platinum scandium bromide PtSc7Br12 (R-3) by r2SCAN+rVV10 -> mean Bader basin volume (Pt) 34.3 Å³, mean Bader basin volume (Sc) 11.4 Å³, mean Bader basin volume (Br) 34.7 Å³